In-substituted wurtzite ZnO (cation-site fraction 4.17%) with compensating cation vacancies (cation-site fraction 2.08%), stress-free, one quasi-random Zn45In2O48 cell, single domain by DFT (LDA) (remark: not checked against measurements; the gap is narrow, which makes responses unsure) -> piezoelectric stress constant e33 1.97 C/m2, piezoelectric stress constant e31 -0.56 C/m2, piezoelectric stress constant e15 -0.52 C/m2, e31,f -1.73 C/m2
Zr-substituted wurtzite Al₀.₇₅Sc₀.₂₅N (cation-site fraction 6.25%) with compensating cation vacancies (cation-site fraction 2.08%), (0001) film at -2% biaxial strain, one quasi-random Al32Sc12Zr3N48 cell, single domain by r2SCAN+rVV10 (remark: not checked against measurements) -> piezoelectric stress constant e33 2.25 C/m2, piezoelectric stress constant e31 -0.74 C/m2, piezoelectric stress constant e15 -0.37 C/m2, e31,f -1.94 C/m2